Computed values

Compound & Space group & Functional & Formation energy from the elements [eV per atom] \\
\hline
Sr2CuAl7 & #115 & r²SCAN & -0.3 \\
Rb2BiUTe4 & #10 & r2SCAN+rVV10 & -1.0 \\
KAg3Cd(CN)6 & P312 & r²SCAN & 0.2 \\
RbSrTiBr6 & #9 & r2SCAN+U+rVV10 & -1.9 \\
Sc3ZrCu2 & #99 & r²SCAN & -0.1 \\
C15 LaPt2 & #227 & r²SCAN & -1.2 \\
Ni2RhCuN & #123 & r²SCAN & 0.1 \\
CuAuS4 & #11 & r²SCAN & -0.1 \\
CaNi2Si & Cmcm & r²SCAN & -0.5 \\
ordered SrMg0.5Zn3.5 & #115 & r²SCAN & -0.2 \\
Pa(SeO3)2F & C2/c & r²SCAN & -2.0 \\
C3H3F3N4 & #14 & r2SCAN+rVV10 & -0.6 \\
Ba3Pd8Bi & #160 & r²SCAN & -0.5 \\
Ca7Al10 & #166 & r²SCAN & -0.3 \\
Cs2RhCl4F2 & #12 & r2SCAN+rVV10 & -1.9 \\
Fr2KPuBr6 & Fm-3m & r2SCAN+U & -2.0 \\